DFT results

At the TASK level, a V_N–2H complex near the Al2SiO5/GaN(0001) interface (1.5 Å inside GaN from interface 1, Al2SiO5/GaN on the (0001) Ga face) (remark: one site in one model; shallow levels aren't counted; the passivant doesn't stay bonded at the defect; the defect moves or rebonds away from this site; includes a wider rearrangement of the stack; its depth differs with its charge) shows a stable charge with the Fermi level at the VBM of GaN of 5 e and a stable charge with the Fermi level at the CBM of GaN of -1 e.
At the HSE06 hybrid DFT level, Ge on Ga's site with added H near the interface of Si3N4 on the polar faces of GaN (3.2 Å inside GaN from interface 1, Si3N4/GaN on the (0001) Ga face) (remark: one site in one model; shallow levels aren't counted; the passivant doesn't stay bonded at the defect) shows a stable charge with the Fermi level at the VBM of GaN of 2 e and a stable charge with the Fermi level at the CBM of GaN of 0.00 e.